Computed values

## Cu2Ir2Ni (R-3m, No. 166)
r²SCAN results
atomic volume: 12.7 Å³/atom

## Au5Cu (P4/mmm, No. 123)
TM results
calculated E_gap: 0.00 eV

## MgO6Sr5 (C2/m, No. 12)
optB88-vdW results
calculated Eg (direct): 3.520 eV

## FHLa2SSe (P-6m2, No. 187), 2 + 2 superlattice
GGA-PBEsol results
ΔEf: -2.34 eV/atom

## AgBe2GaSe4 (I-42m, No. 121)
HSE results
calculated E_gap: 2.65 eV

## Al5As2N2Sb (R3m, No. 160)
r²SCAN results
ΔEf: -0.41 eV/atom

## La2W4SiGe3C2 (I4mm)
rev-vdW-DF2 results
atomic volume: 17.0 Å³/atom

## Ca3SSe2 (P-3m1, No. 164), at 2 GPa
WC results
calculated E_gap: 1.90 eV

## Cd2CuGaS4 (I-4, No. 82), on the lattice of CuHg2GaS4
PET-OMAD-S (machine-learned potential) results
frequency of the lowest Γ-point optical mode (negative values denote imaginary frequencies): 62.55 cm-1

## MgLu2Ag (Fm-3m)
PET-OMat-S (machine-learned potential) results
frequency of the lowest Γ-point optical mode (negative values denote imaginary frequencies): 68.24 cm-1

## AgLa2Rh2 (P2/m, No. 10)
PET-MAD-S 1.6 (machine-learned potential) results
frequency of the lowest Γ-point optical mode (negative values denote imaginary frequencies): 53.25 cm-1

## TiS2 (Pa-3)
HSE results
DOS within ~0.4 eV of EF: 0.245 states/eV per atom

## Ag2HfCl6 (P-31m)
r2SCAN+D3(BJ) results
atomic volume: 25.3 Å³/atom

## Ga3InN4 (P-4m2, No. 115)
PET-OMat-S+D3(BJ) (machine-learned potential) results
atomic volume: 12.5 Å³/atom

## Rb2In4IClBr4 (Cmmm)
r2SCAN+SOC results
atomic volume: 38.9 Å³/atom

## CdSbAs (P3m1)
GGA-PBEsol results
frequency of the lowest Γ-point optical mode (negative values denote imaginary frequencies): 94.44 cm-1